First-principles data

YAlCO (R-3m) by DFT (PBEsol) (remark: doubtful) -> static dielectric constant ε_0 22.5
NaBeP (P4/nmm) by r2SCAN meta-GGA -> static dielectric constant ε_0 11.9
Ba4N2HCl (R-3m) by r²SCAN+D3(BJ)-ATM -> static dielectric constant ε_0 52.1
Al3GaO6 (Pc), uniaxially strained by +2% along [010] by r2SCAN meta-GGA -> static dielectric constant ε_0 12.9
zinc blende aluminum antimonide, (110) in-plane biaxial strain of +1.5%, no out-of-plane cell relaxation by r2SCAN meta-GGA -> static dielectric constant ε_0 11.9 [observed: unstrained AlSb (F-43m): static permittivity = 11 (300 K)]
Ba3HfSn2O9 (P-3m1) by r2SCAN meta-GGA -> static dielectric constant ε_0 20.9
Mg2CdZnO4 (P-42m) by r2SCAN meta-GGA -> static dielectric constant ε_0 7.4
K3GeSe3 (C2/m), -3.6% biaxial strain in the (010) plane, other dimensions held by r2SCAN meta-GGA -> static dielectric constant ε_0 7.5
KSr2O6I (R-3) by PBEsol+D3(BJ) -> static dielectric constant ε_0 10.4
SrBi2ZrO6 (R3), external pressure of 4 GPa by r²SCAN+D3(BJ) -> static dielectric constant ε_0 33.8
YAgSe2 (C2/m) by DFT (PBEsol) -> static dielectric constant ε_0 15.3
Li5InO4 (C2/m) by r2SCAN meta-GGA -> static dielectric constant ε_0 7.7
Na2PtS2 (Immm) by DFT (PBEsol) -> static dielectric constant ε_0 14.3
SrTiSi2O7 (Cmcm) by r2SCAN meta-GGA -> static dielectric constant ε_0 9.6
NaSr2TlCl6 (R3) by r2SCAN meta-GGA -> static dielectric constant ε_0 7.3
KTlH2F4 (I422) by DFT (PBEsol) -> static dielectric constant ε_0 13.5
CaCdSn2P4 (I-4) by r2SCAN meta-GGA (remark: doubtful) -> static dielectric constant ε_0 12.2
chalcopyrite ZnGeP2 (I-42d), -1.5% biaxial strain in the (001) plane by r2SCAN meta-GGA -> static dielectric constant ε_0 12.1 [observed: unstrained ZnGeP2 (chalcopyrite, I-42d): static permittivity = 11.48]
Mg2SbAsO6 (Cmcm) by r²SCAN+D4 -> static dielectric constant ε_0 14.8
Sc2PbTiO6 (R3) by DFT (PBEsol) -> static dielectric constant ε_0 31.2
MgZrIrIn (F-43m) by DFT-LDA -> static dielectric constant ε_0 35.7
RbHgInBr6 (P312) by r²SCAN+D3(BJ)-ATM -> static dielectric constant ε_0 8.8
FrLaO2 (P6_3/mmc) by DFT (PBEsol) -> static dielectric constant ε_0 23.1
Cs3F2Br (P-3m1), (10-10) in-plane biaxial strain of -4.5%, no out-of-plane cell relaxation by DFT (PBEsol) -> static dielectric constant ε_0 7.2
Cs3KLi2P2 (Pm), shear strain of +2.25% between the [001] and [010] directions by r2SCAN meta-GGA -> static dielectric constant ε_0 14.6
Mg4ZnCdO6 (C2/m) by DFT (PBEsol) -> static dielectric constant ε_0 16.5
Ca2LaTaO6 (R-3), external pressure of 10 GPa by DFT (PBEsol) -> static dielectric constant ε_0 33.1 [observed: Ca2LaTaO6 (P21/c) at ambient pressure: static permittivity = 23 (ceramic, at microwave frequency)]
Ca2Zn3CdSe2Te4 (C2) by r2SCAN meta-GGA -> static dielectric constant ε_0 9.5
Ag3NbS2TeSe (Cm) by DFT (PBEsol) -> static dielectric constant ε_0 6.6
Ca4SeTe3 (Cmmm), uniaxially strained by -1.5% along [010] by DFT (PBEsol) -> static dielectric constant ε_0 12.7
CsKAuP (P2_1/m) by DFT (PBEsol) (remark: doubtful) -> static dielectric constant ε_0 13.9
Ti2Pt2SnSi (R3m) by DFT (PBEsol) (remark: doubtful) -> static dielectric constant ε_0 24.6